Calculated properties

crystal; space group; case; method; remark; electron band mass [m₀]; expt.
zinc metasilicate (ZnSiO3); No. 8; (001)-plane biaxial strain: -1%; PBE+D4; -; 0.32; -
AlB3N4; No. 44; under 3 GPa; PBE+D3(BJ); -; 0.52; -
MgZnO2; Pm; -1.5% biaxial strain in the (001) plane; PBE; -; 0.27; -
Pb6Se3TeS2; No. 3; -; PBE; -; 0.18; -
Hf3N2O3; No. 63; under 2 GPa; PBE; -; 0.91; -
Rb2HgF4; No. 139; under 2 GPa; LAK; -; 0.57; -
CaScNH2; No. 187; -; PBE+D3(BJ); doubtful; 2.39; -
W3MoS4Se4; No. 6; +1.5% [010] uniaxial strain; PBE; -; 0.68; -
ordered Sc0.5In0.5N; No. 65; -; PBEsol; -; 0.19; -
cubic diamond (carbon); -; (001)-plane biaxial strain: -1%; PBE+D3; -; 0.40; unstrained C (diamond, Fd-3m): electron mass 0.386 m_e (single crystal, conductivity, time-resolved cyclotron resonance)
lutetium pyrosilicate (Lu2Si2O7); No. 227; uniaxial [110] strain of +1%, laterally clamped; r2SCAN; doubtful; 1.83; -
BaSrHf2O6; No. 160; in the BaSrTi2O6 lattice; PBE; -; 0.44; -
ReO3-type tungsten(VI) oxide; -; uniaxial [110] strain of -3%, laterally clamped; PBE; doubtful; 0.24; unstrained WO3 (P21/c): electron mass 0.9 m_e (298 K, approximate value)
Mg5Cd2O7; No. 12; -; r2SCAN; -; 0.31; -
CsInMoS4; No. 216; -; r2SCAN; -; 0.98; -
ordered Mg0.5Zn0.5Cl2; No. 12; (100)-plane biaxial strain: +0.8%; PBEsol+D3; -; 0.41; -
SnSi4C5; P3m1; -1% uniaxial strain along [1-100]; optB88-vdW; -; 0.37; -
wurtzite tin carbide; -; (0001)-plane biaxial strain: -0.75%; PBEsol; -; 0.10; -
CdMgSSe; No. 25; -; TASK; -; 0.26; -
ordered Hf0.5Zr0.5O2; No. 12; (010)-plane biaxial strain: +0.5%; PBE; -; 0.91; -
HfPtS4; No. 10; -; MS2; -; 0.45; -
ordered Hf0.5Ti0.5O2; No. 7; -; r2SCAN; doubtful; 2.77; -
ordered Si0.5Ge0.5O2; No. 14; -; PBE; -; 0.33; -
tetragonal strontium stannate; No. 140; -; PBEsol; -; 0.29; -
Ga2ScBN4; No. 6; in the Ga2AlBN4 lattice; r2SCAN; -; 0.34; -
VReS4; -; 2D form; LDA (VWN); -; 0.51; -
cesium tetrachloromercurate (Cs2HgCl4); No. 4; (010)-plane biaxial strain: -0.8%; PBEsol+D3(BJ); doubtful: it relaxed to a cell whose proportions differ from the given one's by over 8%; 0.51; -
Sn3SiS4Se4; No. 164; -; r2SCAN+D3(BJ); -; 0.47; -
Ba2PbTiO6; Pmm2; -1.2% uniaxial strain along [100]; r2SCAN; -; 0.28; -
InAl5N6; P3m1; +3.6% shear strain between [0001] and [11-20]; RPBE; -; 0.41; -
Sc4InN5; Immm; -; PBEsol; doubtful: the differences between the cells may be largely numerical noise or rounding; 0.29; -
GaIn2BN4; No. 6; -; r2SCAN; -; 0.17; -